Q: What does GGA-PBEsol give for a neutral Se vacancy in CdZnSe2 [P-4m2] (under +3% of biaxial strain in the (001) plane, 32-atom cell, from the pure elements)?
A: The E_f is 2.80 eV.

Task: estimate the r²SCAN result for SnSiGe₂ [Cm].
Answer: K0 67 GPa

Task: estimate the r²SCAN+rVV10 result for substitutional aluminum on the silicon site (AlSi) (next to 5 Si and 5 W) in W₂GeSi₃ [Aem2] (with 5.56% aluminum).
Answer: electronic density of states near the Fermi level (within about 0.4 eV) 0.144 states/eV per atom

Task: estimate the rev-vdW-DF2 result for an ultrathin sheet of 1T-PtS₂ (3L).
Answer: mean nearest-neighbour distance 2.400 Å, vertical height h between the lowest and highest atoms 12.32 Å and average interlayer spacing 4.924 Å

Q: What does GGA-PBEsol give for a neutral sodium vacancy defect (VNa) in NaH [I4/mmm] (+0.5% biaxial strain in the (001) plane, 32-atom supercell)?
A: The average outward breathing displacement of the defect's nearest neighbours is 0.165 Å and the maximum host-atom displacement Δr_max is 0.172 Å.

Task: estimate the GGA-PBEsol result for the (100) facet of GaAlN₂ [P4̄m2] (4.7 Å thick layer).
Answer: surface energy σ 2.26 J/m^2

Task: estimate the rev-vdW-DF2 result for the (010) facet of Ge₃SSeTe [Cm] (8.0 Å thick layer).
Answer: electron affinity (EA) 4.38 eV

Task: estimate the GGA-PBEsol result for RuTaO₄ [Cmmm].
Answer: volume 11.1 Å³ per atom

Q: What does r²SCAN give for the (112̄0) facet of CoPtCu [P3m1] (4.0 Å thick layer) (remark: doubtful: it includes the strain energy of another functional's geometry)?
A: The surface energy σ is 1.96 J/m^2.

Task: estimate the GGA-PBE result for the (100) facet of BaSrHf₂O₆ [I4̄2m] (8.7 Å thick layer) (remark: doubtful: it includes the strain energy of another functional's geometry).
Answer: surface energy σ 1.20 J/m^2

Q: What does HSE06@PBE give for Ga₄AlPAs₄ [Cm]?
A: The calculated E_gap is 1.81 eV.

Task: estimate the rev-vdW-DF2 result for a neutral fluorine interstitial defect (Fᵢ) in Ge₄STe₃ [Cm] (32 atoms per supercell, pure elements as reference) (remark: doubtful: it includes the strain energy of another functional's geometry).
Answer: E_f -2.04 eV

Task: estimate the AM05 result for a neutral selenium vacancy defect (VSe) in CuGaSSe [I2₁2₁2₁] (32 atoms per supercell, pure elements as reference) (remark: doubtful: it includes the strain energy of another functional's geometry).
Answer: E_f 2.67 eV

Task: estimate the LDA result for the (101) surface of Re2B [I4/mcm] (5.2 Å film).
Answer: workfunction 5.05 eV

Q: What does PBE0@PBE give for the (100) facet of ZrO₂ [P4₂/nmc] (5.4 Å thick layer)?
A: The IP is 6.50 eV.

Q: What does optB88-vdW give for a (10-10) film of ZnO (about 11 Å thick)?
A: The IP is 6.07 eV.

Task: estimate the GGA-PBEsol result for the (100) facet of VO₂(R) (9.1 Å thick layer).
Answer: mean nearest-neighbour distance 1.827 Å, film thickness (nucleus to nucleus) 8.758 Å and minimum nearest-neighbour distance 1.746 Å

Task: estimate the GGA-PBE result for TiIn3O6 [R3].
Answer: calculated density 6.336 g/cc, mean nearest-neighbour distance 2.076 Å, a-axis lattice constant 5.515 Å, unit-cell edge length c 14.57 Å, average bond length from Ti to its 6 closest atoms 2.047 Å and average bond length from In to its 6 closest atoms 2.260 Å

Q: What does PBE+D3(BJ) give for an ultrathin sheet of Hf₂ZrSe₆ [C2/m] (2L)?
A: The electron affinity (EA) is 5.10 eV.

Task: estimate the PBE+D3(BJ) result for a sheet of InTe [R3m] (1 layer).
Answer: electron affinity (EA) 3.85 eV

Q: What does optB88-vdW give for PdAuSn₈ [C222]?
A: The electronic density of states near the Fermi level (within about 0.2 eV) is 0.392 states/eV per atom.

Q: What does GGA-PBE give for Ti₂Si₂N₄SO [Cm]?
A: The low-frequency dielectric constant is 15.4.

Task: estimate the optB88-vdW result for Ga substituting for Si (site 3 of 4) in SnSi4C5 [P3m1] (1 in 12) (remark: doubtful: it includes the strain energy of another functional's geometry).
Answer: substitutional energy 1.92 eV

Task: estimate the SevenNet-0 (machine-learned potential) result for HfZr₂TiO₈ [I4̄].
Answer: volume 11.3 Å³ per atom